r2SCAN run on Sc3Rh2PdSn3 (P-62m) finished: electrons per atom (filled shells, Sn 5s) = 1.4, band centre from the Fermi level (filled shells, Sn 5s) = -8.07 eV, electrons per atom (filled shells, Sn 5p) = 3.0, band centre from the Fermi level (filled shells, Sn 5p) = -3.17 eV
r²SCAN+rVV10 run on YInBr4 (C2/m) finished: electrons per atom (filled shells, Y 4d) = 1.7, electrons per atom (filled shells, In 5s) = 1.9, band centre from the valence band top (filled shells, In 5s) = -2.29 eV, electrons per atom (filled shells, In 5p) = 0.8, electrons per atom (filled shells, Br 4p) = 5.4, band centre from the valence band top (filled shells, Br 4p) = -2.60 eV
r²SCAN+rVV10 run on CsPbAlTe3 (Cmcm) finished: electrons per atom (filled shells, Te 5s) = 1.7, band centre from the valence band top (filled shells, Te 5s) = -10.71 eV, electrons per atom (filled shells, Te 5p) = 4.6, band centre from the valence band top (filled shells, Te 5p) = -2.07 eV
r2SCAN run on Sr2Rh5Ge4 (Fmmm) finished: electrons per atom (filled shells, Rh 4d) = 8.5, band centre from the Fermi level (filled shells, Rh 4d) = -2.78 eV, electrons per atom (filled shells, Ge 4s) = 1.5, band centre from the Fermi level (filled shells, Ge 4s) = -9.41 eV, electrons per atom (filled shells, Ge 4p) = 2.8, band centre from the Fermi level (filled shells, Ge 4p) = -3.76 eV